Calculated properties

amorphous InGaZnO4 of low density (5.53 g/cm³), Ga atom (bonded to 4 O at 1.83 to 1.91 Å), defect-free, quenched sample 5 / r2SCAN (remark: such values missed their lab check; a learned potential made the glass) / quadrupole coupling C_Q of ⁷¹Ga: 21.7 MHz / field-gradient asymmetry η: 0.15